Calculated properties

HSE06+D3(BJ) predicts that an ultrathin sheet of Al₂NCl has an ionization potential of 5.99 eV.
r2SCAN predicts that a sheet of W2S3Se (remark: doubtful) has an ionization potential of 5.50 eV.
HSE03 predicts that a sheet of Bi2Sb2SeTe5 (remark: doubtful) has an ionization potential of 5.36 eV.
PBE predicts that an ultrathin sheet of TiS₂ has an ionization potential of 5.78 eV.
PBE+D3 gives a sheet of As (-2% biaxial strain in its plane) an ionization potential of 4.04 eV.
PBEsol predicts that an ultrathin sheet of ZrSnN₂Cl₂ (under an in-plane biaxial strain of -1%) has an ionization potential of 6.96 eV.
HSE06 gives a sheet of GeSb2Te4 (remark: doubtful) an ionization potential of 5.21 eV.
HSE06 gives a sheet of ScSb3Se2Te4 (+1.2% uniaxial strain in its plane, at right angles to a shortest lattice vector) (remark: doubtful) an ionization potential of 5.20 eV.
PBEsol+U gives a sheet of CrSBr (-2.4% uniaxial strain in its plane, at right angles to a shortest lattice vector) an ionization potential of 6.32 eV.
r2SCAN+D3(BJ) predicts that an ultrathin sheet of HgGeTe₂ (under an in-plane biaxial strain of +2.4%) (remark: doubtful) has an ionization potential of 5.30 eV.
PBE+D3(BJ) gives an ultrathin sheet of InAl₂GaSe₆ (under an in-plane biaxial strain of +2.4%) (remark: doubtful) an ionization potential of 5.97 eV.
PBEsol predicts that an ultrathin sheet of NbSeI₂ (under an in-plane biaxial strain of +1.2%) has an ionization potential of 5.19 eV.
HSEsol gives an ultrathin sheet of GaAlO₃ (remark: doubtful) an ionization potential of 9.79 eV.
rVV10 gives a sheet of GeSe (on the lattice of GeS) (remark: doubtful: it relaxed to a cell whose proportions differ from the given one's by over 8%) an ionization potential of 4.29 eV.
PBEsol predicts that an ultrathin sheet of BiSbTe₃ (under an in-plane biaxial strain of +0.8%) has an ionization potential of 5.18 eV.
PBEsol gives an ultrathin sheet of ordered InSe₀.₅S₀.₅ (remark: doubtful) an ionization potential of 6.29 eV.
LAK gives an ultrathin sheet of PtSe₂ an ionization potential of 6.02 eV.
HSE06@PBE predicts that an ultrathin sheet of In₂GaSe₂S (+1.5% uniaxial strain along the shortest lattice vector) has an ionization potential of 6.47 eV.
HSEsol predicts that a sheet of WTe2 has an ionization potential of 5.13 eV.
PBE gives an ultrathin sheet of TiSnF₈ an ionization potential of 10.71 eV.
PBEsol gives an ultrathin sheet of ordered Hg₀.₅Zn₀.₅Br₂ an ionization potential of 6.73 eV.
rSCAN predicts that an ultrathin sheet of BiSbS₃ (remark: doubtful) has an ionization potential of 6.38 eV.
PBE+D3 predicts that an ultrathin sheet of GaTe has an ionization potential of 5.29 eV.
r2SCAN gives an ultrathin sheet of GeS (under an in-plane biaxial strain of +1.2%) an ionization potential of 5.37 eV.